Computed values

GFN1-xTB (tight binding) gives monoclinic Si5C (Cm, #8) a density of states within about 0.4 eV of the Fermi level of 0.061 states/eV per atom.

r2SCAN meta-GGA predicts that tetragonal LaYCu2O2Te2 (P4mm, #99) has a computed widest gap near the Fermi level of 1.498 eV and a computed gap between filled and empty levels of 1.498 eV.

mBEEF predicts that the tetragonal ScMnSi(1 0 0) surface (P4/nmm, #129) (9.4 Å thick film) has a density of states within about 0.2 eV of the Fermi level of 0.595 states/eV per atom, a spin polarisation near the Fermi level of -10.47 % and a largest spin moment on one atom of 3.431 μB.

PET-OMat-S (machine-learned potential) gives the trigonal YCu3P2(11-20) surface (P-3m1, #164) (3.9 Å thick film) a surface energy of 0.89 J/m².

rVV10 gives Sn2Te3 (R-3m) a density of states within about 0.4 eV of the Fermi level of 0.576 states/eV per atom.

DD-PBE0 predicts that neutral O_i in tetragonal NaBa4CuC2O10 (I-42m, #121) (36-atom supercell) has a computed widest gap near the Fermi level of 3.995 eV and a computed gap between filled and empty levels of 3.995 eV.

DFT-LDA predicts that the tetragonal MgZrSb(0 0 1) surface (P4/nmm, #129) (14.7 Å thick film) (remark: doubtful: it includes the strain energy of another functional's geometry) has a surface energy of 0.73 J/m².

r2SCAN meta-GGA gives the (100) surface of Y6In5Ga (Cmmm) (7.8 Å film) a mean distance to the nearest neighbour of 3.164 Å, a distance between the film's outermost nuclei of 5.951 Å and a shortest distance between two atoms of 3.102 Å.

r2SCAN+SOC predicts that a 2D form of monoclinic TiSn2S2Se4 (C2/m, #12) (1L) (remark: doubtful: it includes the strain energy of another functional's geometry) has an energy of formation of -0.68 eV per atom.

HSE06 hybrid DFT predicts that Hf substituting for Ti in B19 TiPd (Pmma) (1 in 16) (remark: doubtful: the cells may differ in a second way, such as a distortion that only some of them made, so their differences needn't come from the stated change) has a substitution energy of -0.39 eV.

r2SCAN meta-GGA predicts that As_Sn (site 2 of 4) in triclinic Si6CSn4Ge (P1, #1) (substitution level 1/12) has a density of states within about 0.4 eV of the Fermi level of 0.132 states/eV per atom.

DFT (PBEsol) gives the (100) surface of Rb5Cl4I (I4/mmm) (9.6 Å film) an ionization potential of 4.76 eV.

DFT (PBEsol) gives Ca4MgTeS4 (Immm) a hole mass (harmonic mean over directions) of 0.455 m_e, a shear modulus (Hill average) of 36.58 GPa, a Young's modulus (Hill average) of 90.52 GPa, a highest zone-centre vibration of the computed cell of 298.1 cm⁻¹, a Poisson's ratio (Hill average) of 0.237 and a longitudinal speed of sound in a polycrystal of 5.790 km/s.

r2SCAN meta-GGA gives a thin (0001)-oriented layer of CoCu4 (~10 Å slab cut parallel to the {111} planes of the cubic parent structure) a density of states within about 0.2 eV of the Fermi level of 0.397 states/eV per atom, a spin polarisation near the Fermi level of -24.23 % and a largest spin moment on one atom of 1.906 μB.

r2SCAN meta-GGA gives a neutral Sc vacancy in La2YSc (Cm) (36-atom cell, from the pure elements) (remark: doubtful: it includes the strain energy of another functional's geometry) a defect formation energy of 1.12 eV.

HSE06 hybrid DFT predicts that Mg_Ca in monoclinic CaWO4 (C2/c, #15) (substitution level 1/4) has a computed widest gap near the Fermi level of 5.537 eV and a computed gap between filled and empty levels of 5.537 eV.

SevenNet-l3i5 (machine-learned potential) gives monoclinic MgBeCdSe3 (Cc, #9) a shear modulus (Hill average) of 20.49 GPa, a Young's modulus (Hill average) of 54.42 GPa, a highest zone-centre vibration of the computed cell of 485.0 cm⁻¹, an energy of mixing from Be2CdSe3 and Mg2CdSe3 in the Cc structure of 2.430 meV/atom, a Poisson's ratio (Hill average) of 0.328 and a longitudinal speed of sound in a polycrystal of 4.272 km/s.

DFT (PBEsol) predicts that monoclinic Pt2Fe2NiSi2 (Cm, #8) has a Poisson's ratio (Hill average) of 0.349, a longitudinal speed of sound in a polycrystal of 5.071 km/s, a transverse speed of sound in a polycrystal of 2.442 km/s and an elastic Debye temperature of 353.3 K.

DFT (PBEsol) predicts that a (001) film of BaIrAs2 (about 11 Å thick (on the ordered crystal's own axes)) has a work function of 3.40 eV.

DFT-LDA gives neutral V_La (8-fold site) in tetragonal ordered Mg0.75Zn0.25La (P4/mmm, #123) (32-atom simulation cell, with respect to the elemental phases) (remark: doubtful: it includes the strain energy of another functional's geometry) a defect formation energy of 1.79 eV.

HSE06 hybrid DFT gives rhombohedral Ti2Mo3 (R-3m, #166) a computed band gap of 0.00 eV.

HSE06+D3 predicts that a 2D form of rhombohedral Bi2Te3 (R3m, #160) (1L) has a computed smallest direct gap of 1.734 eV. As measured, bulk Bi2Te3 (R-3m) has a smallest direct gap of 0.18 eV.

r2SCAN meta-GGA predicts that orthorhombic Ti3SiC (Pnma, #62) has an energy of formation of -0.91 eV per atom.

DFT (PBEsol) gives neutral V_O (site 3 of 3) in monoclinic KH3Cu2P2O8F2 (C2/m, #12) (36-atom supercell) (remark: doubtful: the moment doesn't fit the electron count, so bands are partly filled on this k-mesh) a computed widest gap near the Fermi level of 2.513 eV and a computed gap between filled and empty levels of 0.000 eV.